DFT results

| Crystal | Symmetry | Case | Functional | Remark | Effective mass of electrons [m_0] |
|---|---|---|---|---|---|
| K2Li4UO6 | P-3m1 | - | r²SCAN+D3(BJ)-ATM | doubtful | 6.52 |
| TiSi4C5 | R3m | +1% uniaxial strain along [1-100] | DFT-PBEsol | - | 0.51 |
| monoclinic C2 Cl4 | P2₁/c, #14 | at 2 GPa | rev-vdW-DF2 | doubtful: two programs disagree under rev-vdW-DF2 | 2.16 |
| Ga2STe2 | C2/m | +2.4% shear strain between [001] and [010] | DFT (LDA) | - | 0.28 |
| CsRbZnFeH6 | P3m1 | - | LMBJ | - | 1.83 |
| cubic F6 N1 Na1 Rb2 | Fm3̄m, #225 | - | DFT (r2SCAN) | - | 1.57 |
| rhombohedral nickel vanadium tantalum oxide Ni₂VTaO₆ | R3, #146 | - | r²SCAN+rVV10 | doubtful | 7.99 |
| tetragonal hafnium dioxide | - | +1.6% uniaxial strain along [110] | GLLB-SC | - | 1.00 |
| trigonal Ag1 F6 Rb1 Si1 | P312, #149 | - | PBEsol+D3(BJ) | - | 0.66 |
| monoclinic O9 P2 Ti2 | P2₁/c, #14 | -0.8% uniaxial strain along [010] | DFT (r2SCAN) | doubtful | 5.59 |
| tetragonal ordered Zr₀.₇₅Ti₀.₂₅O₂ | I4̄2m, #121 | -0.8% biaxial strain in the (001) plane | DFT (r2SCAN) | - | 2.89 |
| C12H14N4O2 | P21/c | at 6 GPa | HSE06+D3 | - | 1.72 |
| trigonal rubidium zinc indium chloride RbZnInCl₆ | P312, #149 | - | PBEsol+D3 | - | 0.72 |
| rhombohedral indium gallium nitride In₂Ga₅N₇ | R3m, #160 | - | DFT-PBEsol | doubtful: the gap is so narrow that the bands may be inverted | 0.07 |
| monoclinic C₁₈H₁₀F₂N₂ | P2₁/c, #14 | - | HISS | doubtful | 2.45 |
| monoclinic C₆H₄BBrO₂ | C2/c, #15 | -0.75% biaxial strain in the (001) plane | DFT (r2SCAN) | - | 1.71 |
| rhombohedral Ba1 O6 Sb1 Sc1 Sr1 | R3, #146 | on the lattice of BaSrScBiO6 | DFT (r2SCAN) | - | 0.59 |
| NaBaHfNbO6 | F-43m | - | DFT (r2SCAN) | - | 0.53 |
| triclinic Ba8 Ge1 P8 Sn3 | P1, #1 | -2.4% biaxial strain in the (001) plane, other dimensions held | DFT (r2SCAN) | - | 0.52 |
| triclinic H7 N3 O2 Si2 | P1̄, #2 | - | mBJ | - | 4.47 |
| trigonal Mn1 O6 Sr1 Te1 | P312, #149 | - | DFT-PBEsol | - | 0.90 |
| triclinic C₁₈H₁₀Cl₂O₂S₂ | P1̄, #2 | -1.5% uniaxial strain along [100] | rVV10 | doubtful | 5.91 |
| CBrN | Imm2 | - | EV93 | - | 0.82 |
| tetragonal niobium(V) fluoride | P4/n, #85 | at 1.5 GPa | rev-vdW-DF2 | - | 2.89 |